compound  space group  case  theory  remark  result
B-Nb2O5  -  -0.5% uniaxial strain along [100]  SevenNet-0 (machine-learned potential)  -  strain energy per atom 0.178 meV/atom; longitudinal stress in uniaxial tension (+) or compression (−) -0.898 GPa
ErNi4Re  #216  -  DFT-PBEsol  doubtful  formation energy 0.03 eV per atom
ordered Zr0.5Ti0.5Nb2N3  #5  at 9 GPa  DFT-PBEsol  -  theoretical band gap 0.00 eV
LuO6Sc3  #146  -  DFT-PBE  -  crystallographic density D_x 5.525 g/cc; average nearest-neighbor distance ⟨d_NN⟩ 2.080 Å; cell parameter a 5.417 Å; unit cell dimension c 14.40 Å; mean bond length between the Lu site and its 6 nearest neighbours 2.219 Å
C3GePb4  #115  -  DFT-PBE  -  V/N 22.5 Å³/atom
LaMg6Pd  #38  at 1.5 GPa  DFT-PBE  -  V/N 23.0 Å³/atom
Si2TaV  #71  -  DFT-PBEsol  -  V/N 14.0 Å³/atom
Co4GeSi3  Pm  at 16 GPa  DFT-PBE  -  cell parameter a 5.321 Å; unit-cell parameter b 2.832 Å; unit cell dimension c 5.920 Å; crystallographic density D_x 7.309 g/cc; average nearest-neighbor distance ⟨d_NN⟩ 2.248 Å; mean bond length between the Co site and its 10 nearest neighbours 2.469 Å